Computed values

* gas-phase dissociation Ti(NMe2)2(OH)2 → Ti(NMe2)(OH)2 + NMe2: PBE0-D3(BJ)//ωB97X-D3(BJ) (remark: not checked against measurements) bond strength (BDE, 0 K) 2.96 eV
* gas-phase dissociation iPrOH → CH3CH(CH2)OH + H, parent molecule: isopropanol: B2GP-PLYP-D3(BJ)//ωB97X-D3(BJ) (remark: not checked against measurements) bond strength (BDE, 0 K) 4.25 eV
* gas-phase dissociation ZrCpBr2 → ZrBr2 + Cp: PBE0-D3(BJ)//ωB97X-D3(BJ) (remark: not checked against measurements) bond strength (BDE, 0 K) 4.73 eV
* BiF$_4$ → BiF$_3$ + F (gas phase): r2SCAN-D4//ωB97X-D3(BJ) (remark: not checked against measurements) bond strength (BDE, 0 K) 1.27 eV